DFT results

r2SCAN run on CdPd2Ti [Fm-3m, No. 225] finished: rigidity modulus = 31 GPa, E-modulus = 87 GPa
r²SCAN+U run on Li2MoO3 (lithium molybdate(IV)) [P-1, No. 2] finished: total magnetic moment per atom = 0.0 μB/atom
PBE run on Pb2Pt [I4/mcm, No. 140] finished: total magnetic moment per atom = 0.0 μB/atom
PBE against the same mixture run on Os2ReTa2Zr [P4/mmm, No. 123], compare: mixture finished: PBE decomposition energy Ed (compound minus competing-phase mixture) = 25 meV per atom
PBE run on GaPd2 [P-62m, No. 189] finished: total magnetic moment per atom = 0.0 μB/atom
r2SCAN run on CoRhSc2 [Fm-3m, No. 225] finished: maximum local magnetic moment = 1.28 μB, volume magnetization μ0M = 0.00 T, unsigned degree of spin polarisation at EF = 0.0 %, ferromagnetic stabilization energy relative to the lowest competing magnetic order = -47.5 meV per magnetic atom
PBEsol+DMFT at 600 K with a fixed double counting run on CoNi5 [P-62m, No. 189], double counting: fixed, kelvin: 600 finished: spectral weight on magnetic ions normalised to the total at the poorer edge of the DMFT energy gap, assigned 0 if there is no gap or a broad band sets it = 0.0 %
r2SCAN run on B4LaRh4 [P42/n, No. 86] finished: atomic volume = 13 Å3/atom
a learned potential, which relaxed it where DFT didn't run on InSeI [P3m1] finished: relaxed volume (MLIP only) = 30.11 Å3/atom, MLIP formation energy of the MLIP-relaxed structure = -0.637 eV/atom, ML-predicted energy above hull at the ML-relaxed geometry = 31 meV per atom
r²SCAN+rVV10 run on AuRbSSe [Pmc21, No. 26] finished: total magnetic moment per atom = 0.0 μB/atom
r2SCAN run on CoNaO4Sn [P4122, No. 91] finished: theoretical Eg = 2.1 eV
r2SCAN run on Al5Lu3Ru [P-62m, No. 189] finished: heat of formation = -0.6 eV/atom
PBE run on PbFCl-type FNdS finished: theoretical density = 5.92 g/cm3, decomposition energy ΔEd (compound minus competing phases) = -33 meV per atom; vs observed: density = 6.1 g/cm³ (tetragonal PbFCl type, 298 K, directly measured, not X-ray)
rev-vdW-DF2 run on rhombohedral Bi2Te3 [R-3m] finished: theoretical density = 7.56 g/cm3, decomposition energy ΔEd (compound minus competing phases) = -46 meV per atom; vs observed: density = 7.815 g/cm³ (tellurobismuthite)
r2SCAN run on TlS [Pnma] finished: theoretical density = 6.57 g/cm3, decomposition energy ΔEd (compound minus competing phases) = 47 meV per atom, cohesive energy = 2.81 eV/atom; vs observed: TlS (tetragonal, I4/mcm): density = 7.62 g/cm³
PBE run on Co7Ir [Fm-3m, No. 225] finished: atomic volume = 11 Å3/atom